## AlN (aluminum nitride), pair made of a S substitutional on N and a Ca substitutional on Al, charge +1, spin 1/2, about Cs symmetry, nucleus: Ca with 4 N at 2.16 to 2.47 Å and 1 S at 2.47 Å, part of the defect, 2.18 Å from the atom with the most spin
PBEsol on HSE06 geometries results
remark: the isotropic part lacks core polarization
⁴³Ca Fermi contact coupling: 4.11 MHz
anisotropic ⁴³Ca hyperfine constant b (A∥ = a + 2b): -9.89 MHz

## monoclinic zirconia, pair made of a F substitutional on O and a Ca substitutional on Zr, charge 0, spin 1/2, on the O site with 3 Zr at a mean 2.09 Å, about C1 symmetry, nucleus: Ca with 1 F at 2.23 Å and 6 O at 2.26 to 2.40 Å, part of the defect, 2.36 Å from the atom with the most spin
r²SCAN on HSE06 geometries results
remark: this charge is never the stable one; the isotropic part lacks core polarization
⁴³Ca Fermi contact coupling: -10.3 MHz
anisotropic ⁴³Ca hyperfine constant b (A∥ = a + 2b): -2.57 MHz